Computed values

According to PET-OMat-S (machine-learned potential), tetragonal SnNiCu (No. 131) (remark: without LO-TO splitting) has a highest optical phonon frequency at Γ of 268 cm-1.
According to r2SCAN, Be4CdTe5 (I-4m2) (-0.8% uniaxial strain along [001]) (remark: without LO-TO splitting) has a highest optical phonon frequency at Γ of 512 cm-1.
According to PBEsol, rhombohedral NbLaBa₂O₆ (No. 148) (+1.6% biaxial strain parallel to (0001), zero out-of-plane strain) (remark: without LO-TO splitting) has a highest optical phonon frequency at Γ of 725 cm-1.
According to rev-vdW-DF2, SrSn2Te3 (P-3m1) (remark: without LO-TO splitting) has a highest optical phonon frequency at Γ of 140 cm-1.
According to PBEsol, tetragonal Pd₃Ti₂Mg (No. 123) (remark: without LO-TO splitting) has a highest optical phonon frequency at Γ of 273 cm-1.
According to PET-OMAD-S (machine-learned potential), trigonal Al₂GaIn₃N₆ (No. 156) (ε_biax = -2.4% in the (0001) plane) (remark: without LO-TO splitting) has a highest optical phonon frequency at Γ of 786 cm-1.
According to LDA, orthorhombic GaInS₂Se (No. 36) (-0.75% uniaxial strain parallel to [010]) (remark: without LO-TO splitting) has a highest optical phonon frequency at Γ of 384 cm-1.
According to GFN1-xTB (tight binding), trigonal Ga₆P₄AsSb (No. 156) (remark: without LO-TO splitting) has a highest optical phonon frequency at Γ of 334 cm-1.
At the r2SCAN level, triclinic W₂BiCuO₈ (No. 1) (remark: without LO-TO splitting) shows a highest optical phonon frequency at Γ of 891 cm-1.
According to HSE12, Ag3Cd (Pm-3m) (on the lattice of Ag3In) (remark: without LO-TO splitting) has a highest optical phonon frequency at Γ of 142 cm-1.
At the PBEsol level, tetragonal Sn₄CuNi (No. 123) (+3.6% shear deformation between [110] and [001]) (remark: without LO-TO splitting) shows a highest optical phonon frequency at Γ of 177 cm-1.
According to vdW-DF3-opt2, tetragonal Cu₂Pt₂La (No. 123) (remark: without LO-TO splitting) has a highest optical phonon frequency at Γ of 242 cm-1.